* the aqueous cleavage of the Si-Si bond of SiH(OH)-SiH2 in the ring SiH(OH)(SiH2)4 (a cluster model of amorphous silicon) by F⁻, 3 further explicit waters, etchant at 1 mol/L, associative path: ωB97M-V/SMD//B3LYP-D4 (remark: this method missed its lab check) product complex (PC) electronic energy relative to infinitely separated reactants -130.4 kJ/mol
* amorphous Ga-Zn-O with Ga:Zn = 1:5, O atom (bonded to 1 Ga and 3 Zn at 1.87 to 2.06 Å) (the higher in coupling of 2 such), quenched structure 1, no defects: r2SCAN (remark: such values missed their lab check; a learned potential made the glass) ¹⁷O QCC (C_Q) 2.19 MHz, quadrupolar asymmetry parameter ηQ 0.63